Simulation summary

Pt2AuSn4 (R-3m), In substituting for Sn (6-fold site), 1 in 16 by optB88-vdW → mean density of states in a window of roughly ±0.4 eV centred on EF 0.342 states/eV per atom
rhombohedral Pd3PtSr2 (No. 166), Ni at the Pt position (NiPt), 1 out of 4 by LDA → mean density of states in a window of roughly ±0.4 eV centred on EF 0.523 states/eV per atom
Zn4Al3 (P63/m) by HSE06 → mean density of states in a window of roughly ±0.4 eV centred on EF 0.301 states/eV per atom
tetragonal Cr2NiO4 (No. 141), Al at the Ni position (AlNi), 1 out of 4 by optB88-vdW → mean density of states in a window of roughly ±0.4 eV centred on EF 0.785 states/eV per atom, electron spin polarization in an energy window around EF 5.15 %, net μ_spin per cell 25.05 μB, largest on-site spin moment 2.732 μB